* diamond-cubic germanium in Fd-3m, point defect Cu_Ge, at the measured lattice, charge 0, spin 1/2, about Cs symmetry, nucleus: Ge with 4 Ge at 2.44 to 2.45 Å, 3.96 Å from the atom with the most spin, mean of 2 alike: HSE06 (remark: probably depends on the cell's size; sensitive to the k-mesh; the isotropic part lacks core polarization) smallest-magnitude principal value of the ⁷³Ge hyperfine tensor -2.24 MHz, principal HFCC A(⁷³Ge), intermediate in magnitude -2.36 MHz, ⁷³Ge principal hyperfine coupling constant (largest in magnitude) -5.58 MHz
* tetragonal germanium oxide, point defect Cu_Ge, charge -2, spin 1/2, about C2h symmetry, nucleus: Ge with 6 O at 1.79 to 1.93 Å, 3.44 Å from the atom with the most spin, mean of 4 alike: HSE06 (remark: the isotropic part lacks core polarization) smallest-magnitude principal value of the ⁷³Ge hyperfine tensor 0.81 MHz, principal HFCC A(⁷³Ge), intermediate in magnitude 0.98 MHz, ⁷³Ge principal hyperfine coupling constant (largest in magnitude) 0.99 MHz